Within DFT-r2SCAN, an In atom (bonded to 6 O and 1 H; to 6 O without the defect; 2.30 Å from the defect) at interstitial H (charge -1; as H on metal; nearest metals Ga at 1.7 Å, Ga at 2.2 Å, In at 2.3 Å, In at 2.9 Å and Ga at 3.1 Å) in amorphous In-Ga oxide (In:Ga = 1:1) (remark: not checked against measurements; a learned potential made the glass; usually not the lowest form at this charge; includes a lasting rearrangement of the glass; without the cell's charged background, about 0.2 eV higher per unit of positive charge; with the core hole its sign may differ) is found to have an initial-state In 1s core-level binding energy shift relative to the In average in the defect-free film of -0.21 eV and an initial-state In 1s core-level binding energy shift relative to the same atom in the defect-free structure of -0.12 eV.
Within PBE0-D3(BJ)//ωB97X-D3(BJ), gaseous nPr (name: propyl radical) (remark: not checked against measurements) is found to have a vertical ionization energy of 8.41 eV and an adiabatic ionization energy (rearranged cation) of 7.20 eV.
One Xe atom in SiCO glass without hydrogen (carbon content 9 at.%, represented by Si42C10O64) (at one cell's bottleneck, in a ring of 7 Si and 7 O atoms, centred 2.31 Å from the nearest atom of the undisturbed glass, closest contact Xe to O 2.70 Å) was studied in r2SCAN+rVV10 (remark: not checked against measurements; the glass is a bond-switching model), where its permeation activation energy EP (maximum along the most favorable pathway through the glass, measured from the free gas) equals 2.65 eV, its migration barrier from the lowest-energy site to the highest saddle point on the most favorable path through the glass equals 3.07 eV and its zero-point energy (ZPE) correction to the energy barrier for permeation equals 0.02 eV.
N incorporated on the O sublattice in rutile tin(IV) oxide (charge +3, spin 1, about C1 symmetry, nucleus: Sn with 4 O at 1.92 to 2.07 Å and 1 N at 2.22 Å, 2.22 Å from the atom with the most spin) was studied in PBEsol on HSE06 geometries (remark: this charge is never the stable one; the isotropic part lacks core polarization), where its isotropic component of the tin-119 hyperfine tensor equals -278 MHz and its anisotropic part (A∥ − a)/2 of the ¹¹⁹Sn hyperfine interaction equals -21.9 MHz.
The reaction Cl* + H* → HCl(g) (recombinative desorption) at the two atoms of one dimer (Ge-Cl and Ge-H) on Ge0.875Sn0.125(001) 2×1 surface with spectator H adatoms away from the reaction site, its in-plane lattice fixed to that of Ge (−1.9% strain) (2.56 nm² cell) was studied in transition-state theory on r2SCAN+rVV10 (remark: this method missed its lab check on barriers; one random arrangement of the alloy; the products lie above the transition state), where its log k (base 10, s⁻¹), 300 °C equals -1.9, its log k (base 10, s⁻¹), 400 °C equals 0.4 and its log k (base 10, s⁻¹), 500 °C equals 2.1.
Within ωB97M(2)//PBE0-D3(BJ), the gas-phase reaction Hf(NMe2)2(OH)2 → Hf(NMe2)2(OH) + OH (remark: not checked against measurements) is found to have a reaction enthalpy for bond cleavage at 298 K of 547.5 kJ/mol.
perovskite BaZrO3 ((110) film at +2% biaxial strain, space group Ibam, pseudocubic axes a ≤ b, single domain at 0 K and fixed strain) was studied in DFT-PBEsol (remark: not checked against measurements), where its smallest principal value of the zero-frequency dielectric tensor equals 52.1, its intermediate principal value of the static permittivity tensor equals 78.9 and its largest principal static dielectric constant equals 95.9.
Within r2SCAN+rVV10 in VASP, AlMe3 adsorbed on Si0.5Ge0.5(100)-(2×1), with one Cl on each dimer atom (coverage 0.82 per nm², intact) (remark: not checked against measurements; one random arrangement of the alloy; at best metastable, as a reacted form is lower in r2SCAN+rVV10) is found to have an adsorption energy relative to ½ Al2Me6 of 0.14 eV.
Within ωB97M-V//r2SCAN+rVV10, the reaction Al(HCOO)2* + F* → Al vacancy + AlF(HCOO)2(g) at a top Al atom (originally bonded to 5 F) on α-AlF3(01-12) at the pentacoordinated surface site (1.92 nm² cell) (remark: not checked against measurements; a state may be metastable) is found to have an E_des of the etch product of 6.34 eV.
Within RPBE//rev-vdW-DF2, the reaction MoCpN(CO)2* → MoCpN(CO)* + CO* on Mo(110) is found to have a forward barrier Ea,fwd, referenced to the adsorbed reactant of 0.98 eV.
Within PBE0-D3(BJ), the gas-phase reaction Ta(NtBu)(NEtMe)3 + H2 → Ta(NtBu)H(NEtMe)2 + HNEtMe (remark: not checked against measurements) is found to have a one-step activation enthalpy at 298 K relative to the separated reactants of 91.3 kJ/mol and a single-step activation entropy from isolated reactants at T = 298 K, p = 1 bar of -124 J/(mol K).
gaseous Sn(NEtMe)4 (name: tetrakis(ethylmethylamido)tin) was studied in ωB97M-V//ωB97X-D3(BJ), where its excess-electron orbital weight outside the occupied free-atom shells (relaxed anion) equals 4 % and its RMS radius of the excess-electron orbital in the relaxed anion equals 2.2 Å.
Within transition-state theory on HSE06-D3(BJ)//r2SCAN+rVV10 with a CCSD(T) cluster correction, the reaction H2O(g) → OH* + H* (dissociative adsorption) at the two atoms of one dimer (bare Si and bare Si) on otherwise hydrogen-covered silicon (001)-(2×1) surface (2.36 nm² cell) (remark: r2SCAN+rVV10 missed its lab check on barriers) is found to have a common logarithm of the barrier-crossing frequency per free site, in s⁻¹, from the gas at 1 Torr and 400 °C of 4.8, a common logarithm of the barrier-crossing frequency per free site, in s⁻¹, from the gas at 1 Torr and 600 °C of 4.2, a common logarithm of the barrier-crossing frequency per free site, in s⁻¹, from the gas at 1 Torr and 800 °C of 3.9, a common logarithm of the barrier-crossing frequency per free site, in s⁻¹, from the gas at 1 Torr and 1000 °C of 3.8, a log10 k_ads→TS (k in s⁻¹) at 400 °C of 10.8 and a log10 k_ads→TS (k in s⁻¹) at 600 °C of 11.2.
An O atom (bonded to 2 Ga and 1 Zn; 3.79 Å from the defect) at interstitial H (charge -1; as a hydroxyl; nearest metals Ga at 2.4 Å, Zn at 2.4 Å, Ga at 2.7 Å, Ga at 2.8 Å and Ga at 2.8 Å) in amorphous gallium zinc oxide with an atomic Ga:Zn ratio of 1:1 was studied in LAK on r2SCAN geometries (remark: such values missed their lab check; a learned potential made the glass; metals trap two of the electrons, and in HSE06 such forms are almost never as stable as charge +1; includes a lasting rearrangement of the glass), where its nuclear quadrupole coupling constant C_Q of ¹⁷O equals 5.04 MHz.
a free-standing (111) film of 5 cation layers cut from polar orthorhombic (Pca21) HfO2 (polar axis c, with 1 × (Cl⁻ added on the positive face and H⁺ added on the negative face) per 45 Å² cell) was studied in r2SCAN+rVV10 (remark: not checked against measurements), where its cation Bader charge averaged over cation layer 1 (layer 1 at the positive polar face) equals 2.63 e, its cation Bader charge averaged over cation layer 2 (layer 1 at the positive polar face) equals 2.66 e, its cation Bader charge averaged over cation layer 3 (layer 1 at the positive polar face) equals 2.66 e, its cation Bader charge averaged over cation layer 4 (layer 1 at the positive polar face) equals 2.67 e and its cation Bader charge averaged over cation layer 5 (layer 1 at the positive polar face) equals 2.64 e.
wurtzite ZnO alloyed with Li and Ga at 25% and 25% of the cation sites, respectively (stress-free, one quasi-random Zn24Li12Ga12O48 cell) was studied in DFT-PBEsol (remark: the same calculation in r2SCAN+rVV10 missed its lab check), where its basal-plane high-frequency permittivity ε∞,11, 3 ∥ c equals 4.35 and its ε∞ parallel to c equals 4.46.